DFT results

Calculations on TaFeGe [Pnma, no. 62] with r2SCAN meta-GGA yield a width of the hyperbolic range of photon energy of 0.00 eV, a chroma C* of 2, a lightness L* of 75.5, a redness a* of 1, a yellowness b* of 2 and a least plasma energy over polarisations of 2.18 eV. Calculations on Pr12Ni6Sb [Im-3, no. 204] with r2SCAN meta-GGA yield a width of the hyperbolic range of photon energy of 0.00 eV, a chroma C* of 1, a lightness L* of 77.2, a redness a* of 0.00, a yellowness b* of -1 and a least plasma energy over polarisations of 1.93 eV. Calculations on YCo2B2 [I4/mmm, no. 139] with r²SCAN+rVV10 yield a width of the hyperbolic range of photon energy of 0.00 eV, a chroma C* of 9, a lightness L* of 74, a redness a* of 2, a yellowness b* of 9 and a least plasma energy over polarisations of 3.94 eV. Calculations on CdSnSe [Cmme, no. 67] with r²SCAN+rVV10 yield a width of the hyperbolic range of photon energy of 0.00 eV, a chroma C* of 3, a lightness L* of 83.3, a redness a* of -2, a yellowness b* of -2 and a least plasma energy over polarisations of 4.05 eV. With r2SCAN meta-GGA, we obtain for Zr2S [Pnnm, no. 58] a width of the hyperbolic range of photon energy of 0.00 eV, a chroma C* of 3, a lightness L* of 78, a redness a* of 0.00, a yellowness b* of 3 and a least plasma energy over polarisations of 1.59 eV. Calculations on YMoC2 [Pnma, no. 62] with r2SCAN meta-GGA yield a width of the hyperbolic range of photon energy of 0.00 eV, a chroma C* of 3, a lightness L* of 75, a redness a* of 3, a yellowness b* of 0.6 and a least plasma energy over polarisations of 2.65 eV. Calculations on Cu5Au [Cmmm, no. 65] with r2SCAN meta-GGA yield a width of the hyperbolic range of photon energy of 0.00 eV, a chroma C* of 9, a lightness L* of 85, a redness a* of 0.00, a yellowness b* of 9 and a least plasma energy over polarisations of 7.96 eV. With r2SCAN meta-GGA, we obtain for Ni9SiSb2 [R-3m, no. 166] a width of the hyperbolic range of photon energy of 0.00 eV, a chroma C* of 10, a lightness L* of 81, a redness a* of -1, a yellowness b* of 10 and a least plasma energy over polarisations of 2.46 eV. With r2SCAN meta-GGA, we obtain for scandium disilicide (ScSi2) [Cmmm, no. 65] a width of the hyperbolic range of photon energy of 0.00 eV, a chroma C* of 4, a lightness L* of 81, a redness a* of 0.00, a yellowness b* of 4 and a least plasma energy over polarisations of 3.15 eV. Calculations on Mg2Pd [Fd-3m, no. 227] with r2SCAN meta-GGA yield a width of the hyperbolic range of photon energy of 0.00 eV, a least plasma energy over polarisations of 4.45 eV, a ratio of the second-greatest to the greatest of the three principal plasma energies of 1 and a contrast of the reflectance between polarisations at 633 nm of 0 points. With r2SCAN meta-GGA, we obtain for Pd13Zn3 [Amm2] a width of the hyperbolic range of photon energy of 0.00 eV, a chroma C* of 5, a lightness L* of 84, a redness a* of 1, a yellowness b* of 5 and a least plasma energy over polarisations of 4.22 eV. Calculations on Au2TeS2 [C2/m, no. 12] with r²SCAN+rVV10 yield a width of the hyperbolic range of photon energy of 0.00 eV, a chroma C* of 2, a lightness L* of 76.6, a redness a* of -1, a yellowness b* of -1 and a least plasma energy over polarisations of 3.00 eV. Calculations on HoMn2Ge2 [I4/mmm, no. 139] with r2SCAN meta-GGA yield a width of the hyperbolic range of photon energy of 0.00 eV, a chroma C* of 1, a lightness L* of 73.3, a redness a* of -1, a yellowness b* of 1 and a least plasma energy over polarisations of 1.63 eV. Calculations on Zr3P [P42/n] with r2SCAN meta-GGA yield a width of the hyperbolic range of photon energy of 0.00 eV, a chroma C* of 4, a lightness L* of 80, a redness a* of 0.00, a yellowness b* of 4 and a least plasma energy over polarisations of 1.45 eV. With r2SCAN meta-GGA, we obtain for Ti3NbC4 [Cmmm, no. 65] a width of the hyperbolic range of photon energy of 0.00 eV, a chroma C* of 2, a lightness L* of 73, a redness a* of 0.00, a yellowness b* of -2 and a least plasma energy over polarisations of 5.14 eV. With r2SCAN meta-GGA, we obtain for Pd5Ag2Sb [I4/mmm, no. 139] a width of the hyperbolic range of photon energy of 0.00 eV, a chroma C* of 3, a lightness L* of 82, a redness a* of 1, a yellowness b* of 3 and a least plasma energy over polarisations of 4.30 eV. With r2SCAN meta-GGA, we obtain for Y3Cu2Ga3 [Cmcm] a width of the hyperbolic range of photon energy of 0.00 eV, a chroma C* of 10, a lightness L* of 75, a redness a* of 1, a yellowness b* of 10 and a least plasma energy over polarisations of 2.40 eV. Calculations on Hf4CoGa [P4/mcc, no. 124] with r2SCAN meta-GGA yield a width of the hyperbolic range of photon energy of 0.00 eV, a chroma C* of 5, a lightness L* of 75.2, a redness a* of 2, a yellowness b* of 5 and a least plasma energy over polarisations of 2.52 eV. Calculations on PdGe2 [Pnnm, no. 58] with r²SCAN+rVV10 yield a width of the hyperbolic range of photon energy of 0.00 eV, a chroma C* of 4, a lightness L* of 78, a redness a* of -2, a yellowness b* of -4 and a least plasma energy over polarisations of 4.49 eV. With r2SCAN meta-GGA, we obtain for La5GaSn2 [I4/mcm, no. 140] a width of the hyperbolic range of photon energy of 0.00 eV, a chroma C* of 0.0, a lightness L* of 76.3, a redness a* of 0.00, a yellowness b* of 0.0 and a least plasma energy over polarisations of 1.38 eV. With r2SCAN meta-GGA, we obtain for Ti2AlC MAX phase a width of the hyperbolic range of photon energy of 0.00 eV, a chroma C* of 4, a lightness L* of 72.3, a redness a* of 1, a yellowness b* of -3 and a least plasma energy over polarisations of 2.20 eV. With r²SCAN+rVV10, we obtain for BiSc4Te3 [I4/mmm, no. 139] a width of the hyperbolic range of photon energy of 0.00 eV, a chroma C* of 7, a lightness L* of 60, a redness a* of 1, a yellowness b* of -7 and a least plasma energy over polarisations of 3.40 eV. Calculations on Rb2Mg5Ga3 [I4/mmm, no. 139] with r2SCAN meta-GGA yield a width of the hyperbolic range of photon energy of 0.14 eV, a chroma C* of 4, a lightness L* of 81, a redness a* of -4, a yellowness b* of 0.0 and a least plasma energy over polarisations of 1.50 eV. Calculations on Mg2Rh4GaGe [P4/mmm] with r2SCAN meta-GGA yield a width of the hyperbolic range of photon energy of 0.00 eV, a chroma C* of 3, a lightness L* of 76, a redness a* of -1, a yellowness b* of 2 and a least plasma energy over polarisations of 4.50 eV.